According to PET-OMat-S (machine-learned potential), half-Heusler SnAuSc [F4̄3m, No. 216] (-1% strain applied along the [001] axis) has a strain energy per atom of 0.516 meV per atom and a uniaxial stress (tension positive) of -0.728 GPa.

At the DFT (PBEsol) level, Rb₄I₃BrF₄ [Amm2, No. 38] (+1.5% axial strain along [001] at fixed cross-section) shows a strain energy per atom of 1.112 meV per atom and a uniaxial stress (tension positive) of 0.789 GPa.

At the PET-MAD-S 1.6 (machine-learned potential) level, Cd3Zn2STe4 [Cm] (-3.6% biaxial strain in the (010) plane, other dimensions held) shows a strain energy per atom of 27.22 meV per atom and an average of the two in-plane principal stresses (tension taken as positive) of -4.313 GPa.

According to DFT (PBEsol), Ba₂NF [R3̄m, No. 166] ((0001) plane strained biaxially by +2.4%, remaining dimensions unchanged) has a strain energy per atom of 10.01 meV per atom and an average of the two in-plane principal stresses (tension taken as positive) of 2.859 GPa.

According to r2SCAN meta-GGA, Cd₃MgS₄ [P4̄3m, No. 215] ((001) plane strained biaxially by -2.4%, remaining dimensions unchanged) has a strain energy per atom of 11.80 meV per atom and an average of the two in-plane principal stresses (tension taken as positive) of -3.362 GPa.

At the rVV10 level, ottemannite Sn₂S₃ (-1% equibiaxial strain in (001)) shows a strain energy per atom of 0.959 meV per atom and an average of the two in-plane principal stresses (tension taken as positive) of -0.634 GPa.

According to GFN1-xTB (tight binding), GaInN₂ [R3m, No. 160] ((0001) plane strained biaxially by +2%, remaining dimensions unchanged) has a strain energy per atom of 7.174 meV per atom and an average of the two in-plane principal stresses (tension taken as positive) of 3.638 GPa.

At the r2SCAN meta-GGA level, GaAlSrB₂O₇ [R3, No. 146] (+1.5% equibiaxial strain in (0001)) shows a strain energy per atom of 3.661 meV per atom and an average of the two in-plane principal stresses (tension taken as positive) of 2.737 GPa.

According to DFT (PBEsol), ZnMg₃O₄ [R3̄m, No. 166] (-1.5% strain applied along the [0001] axis) has a strain energy per atom of 2.196 meV per atom and a uniaxial stress (tension positive) of -4.518 GPa.

According to DFT-LDA, ZrP₂O₆F₂ [P3̄m1, No. 164] ((0001) plane strained biaxially by +3%, remaining dimensions unchanged) has a strain energy per atom of 16.32 meV per atom and an average of the two in-plane principal stresses (tension taken as positive) of 6.381 GPa.

According to PET-MAD-S 1.6 (machine-learned potential), FeSi-type RuSi (+0.5% strain applied along the [110] axis) has a strain energy per atom of 0.111 meV per atom and a uniaxial stress (tension positive) of 0.818 GPa.

At the SevenNet-l3i5 (machine-learned potential) level, CrNb₅ [Cmmm, No. 65] (-3.6% equibiaxial strain in (010)) shows a strain energy per atom of 23.06 meV per atom and an average of the two in-plane principal stresses (tension taken as positive) of -5.513 GPa.